compound  space group  method  remark  result
Cu2AgSn  P-6m2  PET-OMat-S (machine-learned potential)  without LO-TO splitting  highest zone-center phonon frequency 229 cm-1
hexagonal lanthanum oxysulfide  P-3m1, trigonal  rSCAN  -  mean electron effective mass 0.98 m_e